First-principles data

Compound & Symmetry & Theory & Remark & Highest phonon wavenumber at q = 0 (without LO–TO splitting) [cm-1] \\
\hline
tetragonal ordered AuBr$_{0.5}$I$_{0.5}$ & P4$_2$cm & rVV10 & without LO-TO splitting & 210 \\
tetragonal Sc$_4$CoNi$_3$ & P4/mmm & r2SCAN meta-GGA & doubtful; without LO-TO splitting & 303 \\
tetragonal Zr$_4$WZn$_3$ & P4/mmm & MACE-MPA-0 (machine-learned potential) & without LO-TO splitting & 181 \\
monoclinic Ca$_3$Ag$_2$Ge$_4$ & C2/m & MACE-MPA-0 (machine-learned potential) & without LO-TO splitting & 210 \\
Ru2CoNi2Al5 & P4mm & MACE-MPA-0 (machine-learned potential) & without LO-TO splitting & 360 \\
trigonal LiRhSe$_2$ & P$\bar{3}$m1 & GGA-PBEsol & without LO-TO splitting & 311 \\
hexagonal Ti$_4$SiC$_2$As & P$\bar{6}$m2 & SevenNet-l3i5 (machine-learned potential) & without LO-TO splitting & 571 \\
tetragonal Sc$_3$RuPt$_2$ & P4/mmm & GGA-PBEsol & without LO-TO splitting & 323 \\
rhombohedral Au$_3$In$_3$Sn & R$\bar{3}$ & GGA-PBEsol & without LO-TO splitting & 149 \\
monoclinic La$_2$NSeF & C2/m & GGA-PBEsol & without LO-TO splitting & 513 \\
tetragonal HfZr$_2$TiN$_4$ & P4mm & GGA-PBEsol & without LO-TO splitting & 635 \\
VNi8 & I4/mmm & GGA-PBEsol & without LO-TO splitting & 289 \\